Calculated properties

According to r²SCAN, AlN (space group P63mc) with 1.39% O occupancy of the N sites (6.7×10²⁰ O atoms per cm³) (periodic charge-neutral doping, pristine r2SCAN lattice constants, SOC not included) (remark: not checked against measurements) has a change in VBM energy due to doping, with the host atom cores as reference of -0.028 eV, a Bloch character retained by the valence band edge of 98 %, a proportion of the VBM wavefunction residing on O of 0.2 %, an E_C(doped) − E_C(undoped) with the host cores aligned of -0.171 eV, a Bloch character retained by the conduction band edge of 90 % and a CBM weight on O of 3.7 %. According to r²SCAN, InN (P63mc) with Sn on 2.78% of the In sites (8.9×10²⁰ cm⁻³) (periodic array of neutral dopants, at the undoped r2SCAN lattice, no spin-orbit coupling) (remark: not checked against measurements) has a change in VBM energy due to doping, with the host atom cores as reference of -0.034 eV, a Bloch character retained by the valence band edge of 96 % and a proportion of the VBM wavefunction residing on Sn of 0.2 %. According to LAK on r2SCAN geometries, GaSb (F-43m) with Si on 3.12% of the Sb sites (5.5×10²⁰ cm⁻³) (periodic array of neutral dopants, at the undoped r2SCAN+rVV10 lattice, no spin-orbit coupling) (remark: not checked against measurements) has a change in VBM energy due to doping, with the host atom cores as reference of 0.047 eV, a Bloch character retained by the valence band edge of 100 %, a proportion of the VBM wavefunction residing on Si of 1.3 %, an E_C(doped) − E_C(undoped) with the host cores aligned of 0.041 eV, a Bloch character retained by the conduction band edge of 99 % and a CBM weight on Si of 1.0 %. At the r²SCAN level, SiGe (F-43m) with 6.25% of the Ge atoms replaced by Se (1.5×10²¹ cm⁻³) (ordered alloy, neutral dopants in a periodic supercell, undoped r2SCAN lattice parameters, without SOC) (remark: not checked against measurements; its carriers are neither clearly free nor bound) shows a change in VBM energy due to doping, with the host atom cores as reference of -0.189 eV, a Bloch character retained by the valence band edge of 94 % and a proportion of the VBM wavefunction residing on Se of 3.4 %. According to TASK on r2SCAN geometries, GaAlAs₂ (P-4m2) at a substitutional Be doping level of 1.4×10²¹/cm³ (12.5% of Ga positions) (ordered alloy, neutral dopants in a periodic supercell, undoped r2SCAN lattice parameters, without SOC) (remark: not checked against measurements) has a change in VBM energy due to doping, with the host atom cores as reference of 0.112 eV, a Bloch character retained by the valence band edge of 99 %, a proportion of the VBM wavefunction residing on Be of 1.0 %, an E_C(doped) − E_C(undoped) with the host cores aligned of 0.185 eV, a Bloch character retained by the conduction band edge of 95 % and a CBM weight on Be of 1.7 %. At the TASK on r2SCAN geometries level, α-Ga2O3 (R-3c) with Cl on 4.17% of the O sites (2.6×10²¹ cm⁻³) (periodic array of neutral dopants, at the undoped r2SCAN lattice, no spin-orbit coupling) (remark: not checked against measurements) shows a change in VBM energy due to doping, with the host atom cores as reference of -0.028 eV, a Bloch character retained by the valence band edge of 93 %, a proportion of the VBM wavefunction residing on Cl of 3.1 %, an E_C(doped) − E_C(undoped) with the host cores aligned of -0.027 eV, a Bloch character retained by the conduction band edge of 97 % and a CBM weight on Cl of 1.8 %. According to r²SCAN, InAlP₂:Sn (P-4m2, [Sn] = 6.8×10²⁰ cm⁻³, 6.25% of In sites) (ordered alloy, neutral dopants in a periodic supercell, undoped r2SCAN lattice parameters, without SOC) (remark: not checked against measurements; its carriers are neither clearly free nor bound) has a change in VBM energy due to doping, with the host atom cores as reference of -0.032 eV, a Bloch character retained by the valence band edge of 99 %, a proportion of the VBM wavefunction residing on Sn of 0.6 %, a VBM exchange splitting ΔE_ex (minority − majority) of 0.006 eV, an E_C(doped) − E_C(undoped) with the host cores aligned of -0.064 eV and a Bloch character retained by the conduction band edge of 99 %. According to r²SCAN, InAlP2 (P-4m2) with Be on 3.12% of the In sites (3.4×10²⁰ cm⁻³) (ordered alloy, periodic array of neutral dopants, at the undoped r2SCAN lattice, no spin-orbit coupling) (remark: not checked against measurements) has a change in VBM energy due to doping, with the host atom cores as reference of 0.026 eV, a Bloch character retained by the valence band edge of 99 %, a proportion of the VBM wavefunction residing on Be of 0.3 %, an E_C(doped) − E_C(undoped) with the host cores aligned of 0.031 eV, a Bloch character retained by the conduction band edge of 99 % and a CBM weight on Be of 0.5 %. At the LAK on r2SCAN geometries level, heavily Hf-doped α-Ga₂O₃ (R-3c), [Hf] = 6.5×10²⁰ cm⁻³ (1.56% of Ga sites) (periodic charge-neutral doping, pristine r2SCAN lattice constants, SOC not included) (remark: not checked against measurements) shows a change in VBM energy due to doping, with the host atom cores as reference of -0.028 eV, a Bloch character retained by the valence band edge of 97 %, a proportion of the VBM wavefunction residing on Hf of 0.0 %, an E_C(doped) − E_C(undoped) with the host cores aligned of 0.022 eV, a Bloch character retained by the conduction band edge of 99 % and a CBM weight on Hf of 0.3 %. According to LAK on r2SCAN geometries, diamond (Fd-3m) with 0.781% of the C atoms replaced by B (1.4×10²¹ cm⁻³) (periodic charge-neutral doping, pristine r2SCAN lattice constants, SOC not included) (remark: not checked against measurements) has a change in VBM energy due to doping, with the host atom cores as reference of 0.175 eV, a Bloch character retained by the valence band edge of 94 %, a proportion of the VBM wavefunction residing on B of 3.3 %, an E_C(doped) − E_C(undoped) with the host cores aligned of 0.063 eV, a Bloch character retained by the conduction band edge of 99 % and a CBM weight on B of 0.4 %. According to r²SCAN, GaAlAs₂:O (P-4m2, [O] = 3.4×10²⁰ cm⁻³, 1.56% of As sites) (ordered alloy, periodic array of neutral dopants, at the undoped r2SCAN lattice, site symmetry mm2, no spin-orbit coupling) (remark: not checked against measurements; another form is close in energy, and other methods may prefer it) has a change in VBM energy due to doping, with the host atom cores as reference of -0.031 eV, a Bloch character retained by the valence band edge of 94 %, a proportion of the VBM wavefunction residing on O of 0.4 %, a VBM exchange splitting ΔE_ex (minority − majority) of 0.005 eV, an E_C(doped) − E_C(undoped) with the host cores aligned of 0.033 eV and a Bloch character retained by the conduction band edge of 67 %. According to HSE06 on r2SCAN+rVV10 geometries, substitutionally doped 2H-WSe₂ (P63/mmc, S on Se, site fraction 6.25%, N_S = 2.0×10²¹ cm⁻³) (layered bulk, neutral dopants in a periodic supercell, undoped r2SCAN+rVV10 lattice parameters, without SOC) (remark: not checked against measurements) has a change in VBM energy due to doping, with the host atom cores as reference of 0.015 eV, a Bloch character retained by the valence band edge of 100 %, a proportion of the VBM wavefunction residing on S of 2.4 %, an E_C(doped) − E_C(undoped) with the host cores aligned of 0.019 eV, a Bloch character retained by the conduction band edge of 97 % and a CBM weight on S of 1.3 %.